Simulation summary

Formula	Case	Functional	Remark	d_O-Zr [Å]	O–Si bond length to the adsorbate [Å]
bare monoclinic ZrO2(-111)	surface O atom (bonded to Zr, and to Si of the adsorbate; 0.7 Å above the adsorbate-free surface's top heavy atom) beside the adsorbed product of the step SiCl3* → SiCl2* + Cl* (earlier: Si2Cl6 dissociates at its bond to SiCl3; SiCl3 = trichlorosilyl), coverage 0.75 per nm²	r2SCAN+rVV10	the product may have lower forms	2.06	1.59